Calculated properties

Calculations on K<sub>2</sub>Ca<sub>6</sub>Si<sub>4</sub>O<sub>15</sub> (space group No. 13) with r2SCAN+SOC yield a valence-band spin splitting Δ<sub>v</sub> of 0.00 meV, a valence-band linear Rashba/Dresselhaus spin-splitting coefficient of 0.00 eV Å, a spin splitting Δ<sub>CB</sub> of 0.00 meV and a spin-splitting strength α in the conduction band of 0.00 eV Å.
With r2SCAN+SOC, we obtain for SrLaON (space group No. 57) a valence-band spin splitting Δ<sub>v</sub> of 0.00 meV, a valence-band linear Rashba/Dresselhaus spin-splitting coefficient of 0.00 eV Å, a spin splitting Δ<sub>CB</sub> of 0.00 meV and a spin-splitting strength α in the conduction band of 0.00 eV Å.
Calculations on inverse spinel magnesium gallate (space group No. 74) with r2SCAN+SOC yield a valence-band spin splitting Δ<sub>v</sub> of 0.00 meV, a valence-band linear Rashba/Dresselhaus spin-splitting coefficient of 0.00 eV Å, a spin splitting Δ<sub>CB</sub> of 0.00 meV and a spin-splitting strength α in the conduction band of 0.00 eV Å.
With r2SCAN+SOC, we obtain for tetragonal lead monoxide a valence-band spin splitting Δ<sub>v</sub> of 0.00 meV, a valence-band linear Rashba/Dresselhaus spin-splitting coefficient of 0.00 eV Å, a spin splitting Δ<sub>CB</sub> of 0.00 meV and a spin-splitting strength α in the conduction band of 0.00 eV Å.
Calculations on Sr<sub>2</sub>LaPaN<sub>4</sub> (space group No. 10) with r2SCAN+SOC yield a valence-band spin splitting Δ<sub>v</sub> of 0.00 meV, a valence-band linear Rashba/Dresselhaus spin-splitting coefficient of 0.00 eV Å, a spin splitting Δ<sub>CB</sub> of 0.00 meV and a spin-splitting strength α in the conduction band of 0.00 eV Å.
Calculations on LiSc(IO<sub>3</sub>)<sub>4</sub> (space group No. 2) with r2SCAN+SOC yield a valence-band spin splitting Δ<sub>v</sub> of 0.00 meV, a valence-band linear Rashba/Dresselhaus spin-splitting coefficient of 0.00 eV Å, a spin splitting Δ<sub>CB</sub> of 0.00 meV and a spin-splitting strength α in the conduction band of 0.00 eV Å.
With r2SCAN+SOC, we obtain for Ca(OH)Cl·4H2O (space group P-1) a valence-band spin splitting Δ<sub>v</sub> of 0.00 meV, a valence-band linear Rashba/Dresselhaus spin-splitting coefficient of 0.00 eV Å, a spin splitting Δ<sub>CB</sub> of 0.00 meV and a spin-splitting strength α in the conduction band of 0.00 eV Å.
Calculations on CaTiF<sub>6</sub> (calcium hexafluorotitanate) (space group No. 148) with r2SCAN+SOC yield a valence-band spin splitting Δ<sub>v</sub> of 0.00 meV, a valence-band linear Rashba/Dresselhaus spin-splitting coefficient of 0.00 eV Å, a spin splitting Δ<sub>CB</sub> of 0.00 meV and a spin-splitting strength α in the conduction band of 0.00 eV Å.
With r2SCAN+SOC, we obtain for NaGaH<sub>3</sub>BP<sub>2</sub>O<sub>10</sub> (space group No. 15) a valence-band spin splitting Δ<sub>v</sub> of 0.00 meV, a valence-band linear Rashba/Dresselhaus spin-splitting coefficient of 0.00 eV Å, a spin splitting Δ<sub>CB</sub> of 0.00 meV and a spin-splitting strength α in the conduction band of 0.00 eV Å.
With r2SCAN+SOC, we obtain for La<sub>4</sub>Al<sub>2</sub>O<sub>9</sub> (space group No. 14) a valence-band spin splitting Δ<sub>v</sub> of 0.00 meV, a valence-band linear Rashba/Dresselhaus spin-splitting coefficient of 0.00 eV Å, a spin splitting Δ<sub>CB</sub> of 0.00 meV and a spin-splitting strength α in the conduction band of 0.00 eV Å.
Calculations on NaBaYCl6 (space group P-31c) with r2SCAN+SOC yield a valence-band spin splitting Δ<sub>v</sub> of 0.00 meV, a valence-band linear Rashba/Dresselhaus spin-splitting coefficient of 0.00 eV Å, a spin splitting Δ<sub>CB</sub> of 0.00 meV and a spin-splitting strength α in the conduction band of 0.00 eV Å.
Calculations on Pb<sub>5</sub>SnBr<sub>12</sub> (space group No. 12) with r2SCAN+SOC yield a valence-band spin splitting Δ<sub>v</sub> of 0.00 meV, a valence-band linear Rashba/Dresselhaus spin-splitting coefficient of 0.00 eV Å, a spin splitting Δ<sub>CB</sub> of 0.00 meV and a spin-splitting strength α in the conduction band of 0.00 eV Å.